Calculated properties

Calculations on Sb$_{\mathrm{Pd}}$ (site 3 of 3) in tetragonal palladium monoselenide (PdSe) in P4$_2$/m (sublattice concentration 1/16) with MACE-MPA-0 (machine-learned potential) yield a substitution energy of 0.3 eV.
With DFT (PBE), we obtain for P$_{\mathrm{Sn}}$ (site 2 of 2) in trigonal Ge$_2$Sn in P3m1 (sublattice concentration 1/8) a substitution energy of 0.4 eV.